With optB88-vdW//rev-vdW-DF2, we obtain for CH3CHCH adsorbed on Sc/Si-terminated ScSi(010) (axes c < a < b) (remark: the same calculation in rev-vdW-DF2 missed its lab check; the program warned about an electronic state) a formation energy ΔEf with respect to gaseous CH4 and H2 of 2.28 eV.